Simulation summary

| Formula | Symmetry | Case | Functional | Result |
|---|---|---|---|---|
| Hf3VCN3 | Amm2, orthorhombic | in the Ti3VCN3 lattice | DFT-PBE | mean nearest-neighbor separation 2.085 Å; average distance from the Hf site to its 6 nearest neighbors 2.135 Å |
| hexagonal BN | - | (0001)-plane biaxial strain: -2.25%, cell clamped out of plane | rev-vdW-DF2 | mean nearest-neighbor separation 1.417 Å; shortest bond length from B to its first coordination sphere 1.417 Å; longest B–X distance (X = first-shell neighbor) 1.417 Å |
| niobium tungsten ruthenium oxide NbWRu2O8 | P2/m, monoclinic | (100)-plane biaxial strain: +1.6%, cell clamped out of plane | DFT-PBE | mean nearest-neighbor separation 2.005 Å; shortest bond length from Nb to its first coordination sphere 2.009 Å; longest Nb–X distance (X = first-shell neighbor) 2.036 Å |
| ordered Zr0.5Ti0.5SnS4 | - | 2D sheet, -1.5% in-plane biaxial strain | DFT-PBE | mean nearest-neighbor separation 2.500 Å; vertical height h between the lowest and highest atoms 3.022 Å; shortest bond length from S to its first coordination sphere 2.448 Å; longest S–X distance (X = first-shell neighbor) 2.623 Å |